First-principles data

Calculations on a neutral Ga vacancy (site 1 of 4) in La2NiGa10 (I4/mmm) (26-atom cell) with r²SCAN yield a density of states within about 0.4 eV of the Fermi energy of 0.299 states/eV per atom.
Calculations on a monoclinic SnSc₅Te₅(100) slab (C2/m, monoclinic) (18.4-Å-thick slab) with vdW-DF-C09 yield a density of states within about 0.2 eV of the Fermi energy of 0.403 states/eV per atom.